Calculated properties

Formula  Space group  Functional  λ
HfCuSiAs  P4/nmm  linear response in PBEsol  0.18
Hf<sub>6</sub>CoBi<sub>2</sub>  No. 189  linear response in PBEsol  0.45
Ba<sub>2</sub>PtGa  No. 38  linear response in PBEsol  0.85
AcAuHg  P-6m2  linear response in PBEsol  0.47
CaH  P4/nmm  linear response in r²SCAN  0.17
ScAl<sub>7</sub>  No. 225  linear response in PBEsol  0.55
LaIr<sub>2</sub>Al  No. 166  linear response in PBEsol  0.47
LaGeSi  No. 119  linear response in PBEsol  0.75
δ′-Ti2N  I41/amd  linear response in PBEsol  0.28
CaLa3Sb2  I4mm  linear response in PBEsol  0.64
Ca<sub>2</sub>Rh<sub>3</sub>Ga  No. 166  linear response in PBEsol  0.37
ScIrC  No. 198  linear response in PBEsol  0.58
YCuSn  P63mc  linear response in PBEsol  0.08
Hf<sub>3</sub>Ru<sub>2</sub>Pd  No. 164  linear response in r²SCAN  0.51
Ra<sub>3</sub>Pt<sub>2</sub>  No. 166  linear response in PBEsol  0.17
ReO<sub>2</sub>I<sub>2</sub>  No. 139  linear response in PBEsol  0.82
Rh<sub>2</sub>BH  No. 194  linear response in PBEsol  0.41
Pt2Si  I4/mmm  linear response in PBEsol  0.26
fluorite-type lutetium dihydride  No. 225  linear response in PBEsol  0.26
Ra<sub>5</sub>Ba  No. 65  linear response in PBEsol  0.27
Mg2IrH2  Cmmm  linear response in r²SCAN  0.32
TlCu<sub>2</sub>Se<sub>2</sub>  No. 139  linear response in r²SCAN  0.28
KCu<sub>2</sub>As<sub>2</sub>  No. 139  linear response in PBEsol  0.34
BaAg<sub>2</sub>Tl  No. 51  linear response in PBEsol  0.53
La<sub>4</sub>Mg  No. 87  linear response in PBEsol  1.31
insizwaite (platinum dibismuthide)  -  linear response in PBEsol  0.25
Lu<sub>2</sub>RuZn  No. 123  linear response in PBEsol  0.38
ordered Sr<sub>3</sub>Mg<sub>0.5</sub>Cd<sub>0.5</sub>  No. 123  linear response in PBEsol  0.18
LuHfAu<sub>4</sub>  No. 123  linear response in PBEsol  0.18
BaCuS<sub>2</sub>  No. 129  linear response in PBEsol  0.33
Pd<sub>2</sub>AgH<sub>2</sub>  No. 156  linear response in r²SCAN  0.44
NiAs-type AlAs  P63/mmc  linear response in PBEsol  0.42